* NaScB14 in Imma: DFT (r2SCAN) nearest neighbours (B–B) 1.75 Å, nearest neighbours (Sc–B) 2.24 Å, nearest neighbours (Na–B) 2.51 Å
* Sb2Te in Cmcm: r2SCAN+rVV10 mean Bader charge (Sb) 0.14 e, mean Bader charge (Te) -0.29 e
* SnF3 in P-1: r2SCAN+rVV10 energy above hull 39 meV/atom, cohesive energy 4.14 eV/atom, density 5.01 g/cm³, formation energy with spin-orbit coupling -2.598 eV/atom
* ordered Ba0.5Sr0.5Ni2Si in P-6m2: DFT (r2SCAN) quadrupole coupling size (Sr) 75.1 MHz, highest NQR line (Sr) 12.5 MHz, field gradient Vzz (Si) 5.20 ×10²¹ V/m², field gradient's asymmetry (Si) 0.00
* Hf2Rh5AlB2 in P4/mbm: DFT (r2SCAN) absorption of a small sphere in water (400 to 700 nm) 14 μm²/μm³, absorption of a small sphere in water (700 to 1350 nm) 4.5 μm²/μm³
* C25H32N2O7 in P1: r2SCAN+rVV10 bulk modulus 10 GPa
* Ba3In2SnBi6 in P-3m1: r2SCAN+rVV10 field gradient Vzz (In) -5.87 ×10²¹ V/m², field gradient's asymmetry (In) 0.00, quadrupole coupling size (In) 110 MHz, highest NQR line (In) 18.3 MHz, field gradient Vzz (Sn) -5.36 ×10²¹ V/m², field gradient's asymmetry (Sn) 0.00
* Sc2Au2Zn3 in C2/m: DFT (r2SCAN) bulk modulus 108 GPa
* LiPbRu2O8 in C2/m: DFT (r2SCAN) plasma frequency 0.89 eV, rms Fermi velocity 1.61 ×10⁵ m/s, resistivity times mean free path 108 ×10⁻¹⁶ Ω m², lowest plasma frequency 0.69 eV, highest plasma frequency 0.99 eV, resistivity times mean free path along best axis 89.7 ×10⁻¹⁶ Ω m²
* SrZn2Sn2 in I4/mmm: DFT (r2SCAN) field gradient Vzz (Sr) 1.48 ×10²¹ V/m², field gradient's asymmetry (Sr) 0.00, quadrupole coupling size (Sr) 10.9 MHz, highest NQR line (Sr) 1.82 MHz, field gradient Vzz (Zn) -4.80 ×10²¹ V/m², field gradient's asymmetry (Zn) 0.00
* CuGeF5 in Immm: r2SCAN shifted to the HSE06 gap refractive index at long wavelengths 1.88, electronic permittivity 3.52, refractive index at 589 nm 1.51, birefringence at long wavelengths 0.202, birefringence at 589 nm 0.543, onset of direct absorption at 1 per μm 1.56 eV
* Y2Zn3Sn in Fmmm: DFT (r2SCAN) nearest neighbours (Zn–Zn) 2.48 Å, nearest neighbours (Zn–Sn) 2.67 Å, nearest neighbours (Y–Zn) 3.07 Å, nearest neighbours (Y–Sn) 3.18 Å